DFT results

revTPSS gives CuAl2-type iron digermanide a net moment of 0.0 μB/atom.
r2SCAN gives Bi2SnS4 (R-3m) a net moment of 0.0 μB/atom.
r2SCAN predicts that Nd6InSi2 (Immm, no. 71) (remark: 4f moments left out; the magnetic order is undecided) has a net moment of 0.0 μB/atom.
PBEsol predicts that cobalt digermanide (Cmce, no. 64) has a net moment of 0.0 μB/atom.